DFT results

| Crystal | Symmetry | Functional | Result |
|---|---|---|---|
| AgZr2Sc | Pmma | r2SCAN meta-GGA | bare plasma frequency ωpl 2.98 eV; Fermi velocity vF (rms) 3.13 ×10⁵ m/s; electrical resistivity times electron MFP 18.6 ×10⁻¹⁶ Ω m²; ωp,min 2.50 eV; plasma frequency along the direction where it is highest 3.24 eV; product of bulk resistivity and mean free path (ρ0λ) along the optimal axis 15.0 ×10⁻¹⁶ Ω m² |
| InCu2Zr2 | P4/mbm | r2SCAN meta-GGA | distance between nearest copper atoms 2.47 angstrom; minimum Zr–Cu interatomic distance 2.73 angstrom; minimum Cu–In interatomic distance 2.82 angstrom |